Computed values

* low-density non-crystalline InGaZnO4 (mass density 5.24 g/cm³), O atom (bonded to 2 In and 2 Zn; 2.90 Å from the defect) at an O vacancy (charge 0; the missing O was bonded to 2 In and 1 Zn; nearest metals In at 1.6 Å, In at 1.7 Å, Zn at 2.2 Å, Ga at 3.2 Å and Zn at 3.3 Å): HSE06 on r²SCAN geometries (remark: such values missed their lab check; a learned potential made the glass) quadrupole coupling C_Q of ¹⁷O -1.61 MHz
* amorphous InGaZnO_x (In/Ga/Zn molar ratio 3/1/2), O atom (bonded to 1 In, 1 Ga and 1 Zn; 2.90 Å from the defect) at an O vacancy holding one H (charge -1; as H on metal; the missing O was bonded to 3 In; nearest metals In at 1.5 Å, In at 2.2 Å, Ga at 2.5 Å, In at 2.7 Å and In at 3.5 Å): DFT-r2SCAN (remark: such values missed their lab check; a learned potential made the glass; it may ionize in a larger cell; metals trap two of the electrons, and in HSE06 such forms are almost never as stable as charge +1; includes a lasting rearrangement of the glass) quadrupole coupling C_Q of ¹⁷O 3.69 MHz, field-gradient asymmetry η 0.63
* amorphous InGaZnO_x (In/Ga/Zn molar ratio 2/1/3), O atom (bonded to 1 In, 1 Ga and 2 Zn; 2.84 Å from the defect) at an O vacancy holding one H (charge +1; as H on metal; the missing O was bonded to 1 In, 2 Ga and 1 Zn; nearest metals Ga at 1.8 Å, Zn at 2.0 Å, Ga at 2.3 Å, In at 2.6 Å and In at 3.3 Å): HSE06 on r²SCAN geometries (remark: such values missed their lab check; a learned potential made the glass) quadrupole coupling C_Q of ¹⁷O -2.48 MHz
* amorphous InGaZnO_x (In/Ga/Zn molar ratio 1/3/6), O atom (bonded to 3 Zn at 1.86 to 1.92 Å) (the higher in coupling of 2 such), melt-quench model no. 1, without defects: LAK on r²SCAN geometries (remark: such values missed their lab check; a learned potential made the glass) quadrupole coupling C_Q of ¹⁷O 4.14 MHz